In<sub>5</sub>AlP<sub>6</sub> (#5), Ge incorporated on the P sublattice (Ge<sub>P</sub>) (site 3 of 3), sublattice concentration 1/18 by r2SCAN+SOC (remark: doubtful: it includes the strain energy of another functional's geometry) => substitution energy E<sub>sub</sub> 1.90 eV
LaH6P3O12 (P3), As substituting for P, 1 in 9 by SG4 (remark: doubtful: it includes the strain energy of another functional's geometry) => substitution energy E<sub>sub</sub> 4.04 eV